First-principles data

The initial uptake of WCl5 after the inhibitor acetic acid (100 Pa; a full layer wherever it stays) on bare W(110) versus amorphous Si3N4 with 4.3 NH2 and 4.3 NH per nm² (precursor at 10 Pa) was studied in transition-state theory on optB88-vdW//r2SCAN+rVV10 (no better than guessing on published processes) (remark: r2SCAN+rVV10 missed its lab check on sticking probabilities; first steps on ideal surfaces, not a film's selectivity; one patch of a glass that a learned potential made; the limits are for a further step that takes 1 s or no time; the slab has a lower form; this approach missed its lab check on selectivity; uptake on Si3N4 may be too low; uptake on W(110) may be too low), where its lower bound on the orders of magnitude by which uptake is faster on W(110) than on Si₃N₄ at 250 °C equals -28.1, its lower bound on the orders of magnitude by which uptake is faster on W(110) than on Si₃N₄ at 400 °C equals -21.9, its upper end of the range of log10(rate on W(110) / rate on Si₃N₄) for uptake at 250 °C equals -22.3 and its upper end of the range of log10(rate on W(110) / rate on Si₃N₄) for uptake at 400 °C equals -17.1.